Computed values

compound; case; method; remark; energy relative to the bulk monoclinic (P21/c) phase and free H2O at 0 K [meV per cation]
a free-standing (010) film of 2 cation layers cut from polar orthorhombic (Pca21) HfO2; polar axis c, with 2 H2O taken up on each face per 26 Å² cell; r2SCAN on r2SCAN+rVV10 geometries; not checked against measurements; -74.6